First-principles data

Na₂CuSb (100) surface (Cmcm) by r2SCAN meta-GGA -> surface energy 0.34 J/m²
CaB₆ (Pm3̄m) by r2SCAN meta-GGA -> formation energy -0.48 eV per atom [experiment: formation enthalpy = -28.6 kcal/mol (298 K)]